At the HSE level, monoclinic hexaindium heptasulfide (In₆S₇) (space group P2₁/m, no. 11) shows a channel hole mobility in the transport direction of 43.5 cm² V⁻¹ s⁻¹ and a channel hole scattering rate Γ_POP due to polar optical phonons of 128.3 per ps.